Sc2Y2SeS3 [Pm]; HSE06; density of states within about 0.4 eV of the Fermi level 0.262 states/eV per atom; highest zone-centre vibration of the computed cell 335.3 cm⁻¹; energy of mixing from YScSe2 and YScS2 in the R3m structure 32.74 meV/atom
Al3As2Sb [Imm2]; N12 (remark: without LO-TO splitting); top optical phonon 357 cm⁻¹
Al2GaScN4 [P3m1], +0.5% axial strain in the [0001] direction; PBEsol; volume 12 Å³ per atom
Ag4TiY [Cmmm]; r2SCAN; density 8.200 g/cm³; mean distance to the nearest neighbour 2.891 Å; lattice constant a 5.064 Å; lattice constant b 9.051 Å; lattice constant c 5.022 Å; mean distance from the Ti site to its 10 nearest neighbours 2.952 Å